At the HSE06 on r2SCAN geometries level, heavily aluminum-doped ZnO (P63mc, 2.78% of the zinc replaced, 1.2×10²¹ dopant atoms/cm³) (periodically doped with neutral impurities, r2SCAN cell parameters from before doping, excluding SOC) (remark: this method missed its lab check) shows a computed electron-induced band gap change in the pristine host (jellium model, equal carrier density) of -0.136 eV, an increase in the absorption threshold energy on adding the same number of electrons to the undoped host in jellium of 1.223 eV, an optical effective mass m*_opt of the dopant-free host with as many extra electrons and a uniform neutralizing background of 0.437 mₑ and an unscreened free-carrier plasma energy of the undoped crystal with as many electrons and a uniform neutralising background of 1.93 eV.
At the r²SCAN level, SiGe:Bi (F-43m, N_Bi = 7.3×10²⁰ cm⁻³, 3.12% of Si sites) (non-SOC calculation, ordered alloy host at its undoped r2SCAN lattice constants, periodic neutral impurity array) (remark: the same calculation in HSE06 missed its lab check) shows a computed electron-induced band gap change in the pristine host (jellium model, equal carrier density) of -0.008 eV, an optical effective mass m*_opt of the dopant-free host with as many extra electrons and a uniform neutralizing background of 0.369 mₑ and an unscreened free-carrier plasma energy of the undoped crystal with as many electrons and a uniform neutralising background of 1.65 eV.
At the TASK on r2SCAN geometries level, tin-doped In2O3 (Ia-3) containing 9.5×10²⁰ cm⁻³ of substitutional Sn_In (3.12% of that sublattice) (dopants: neutral and periodic, site neighbors: 6 O, lattice: undoped r2SCAN, site symmetry: -3, SOC: off) (remark: the same calculation in HSE06 missed its lab check; another form is close in energy, and other methods may prefer it) shows a computed electron-induced band gap change in the pristine host (jellium model, equal carrier density) of -0.053 eV, an increase in the absorption threshold energy on adding the same number of electrons to the undoped host in jellium of 1.084 eV, an optical effective mass m*_opt of the dopant-free host with as many extra electrons and a uniform neutralizing background of 0.395 mₑ and an unscreened free-carrier plasma energy of the undoped crystal with as many electrons and a uniform neutralising background of 1.83 eV.
According to TASK on r2SCAN geometries, SiGe (F-43m) with B on 3.7% of the Si sites (8.7×10²⁰ cm⁻³) (ordered alloy, periodic array of neutral dopants, at the undoped r2SCAN lattice, no spin-orbit coupling) (remark: the same calculation in HSE06 missed its lab check) has a computed energy gap change of the dopant-free host with an equal number of holes in a homogeneous neutralizing background of 0.021 eV, a hole optical mass in the jellium-doped pure host at equal carrier density of 0.302 mₑ and an unscreened plasma energy of the undoped host at the same hole concentration with a jellium background of 1.99 eV.